Calculated properties

| formula | system | method | remark | result |
|---|---|---|---|---|
| otherwise Br-covered Si(001)-2×1 | reaction Ge2H6(g) → GeH3* + GeH3* (dissociative adsorption) at the two atoms of one dimer (bare Si and bare Si), 2.36 nm² cell | transition-state theory on HSE06-D3(BJ)//r²SCAN+rVV10 | r2SCAN+rVV10 missed its lab check on barriers; a lower path may exist | log10 of the rate constant of crossing the barrier in s⁻¹ (from the adsorbed state, 800 °C) 9.6; log10 of the rate constant of crossing the barrier in s⁻¹ (from the adsorbed state, 1000 °C) 10.0 |
| amorphous SiO2 with 4.1 OH per nm² | etch step (*O)2SiCl2 + HCl(g) + H2O(g) → (*O)SiCl3 + *OH + H2O(g) (HCl breaking the Si-O back bond, with H2O as the proton's relay; once the site has reacted with 1 HCl), at the Si that starts bonded to O at 1.60, O at 1.61, Cl at 2.02 and Cl at 2.04 Å, whose 1.61 Å bond breaks, 1.45 nm² cell | transition-state theory on HSE06-D3(BJ)//r²SCAN+rVV10 | r2SCAN+rVV10 missed its lab check on barriers; one patch of a glass that a learned potential made; one site of one small amorphous model; the products lie above the transition state; the surface is metastable, as it has a lower form | log10 of the rate constant of crossing the barrier in s⁻¹ (from the adsorbed state, 25 °C) -6.6; log10 of the rate constant of crossing the barrier in s⁻¹ (from the adsorbed state, 250 °C) 1.3; log10 of the rate constant of crossing the barrier in s⁻¹ (from the adsorbed state, 600 °C) 5.4 |